According to DFT (r2SCAN), Ca3Al2 (P42/mnm) has a Vzz at the Al nucleus of -0.89 ×10²¹ V/m², an asymmetry parameter η of the Al EFG tensor of 0.70, a magnitude of the Al quadrupole coupling constant of 3.17 MHz and a highest NQR transition frequency for Al of 0.882 MHz.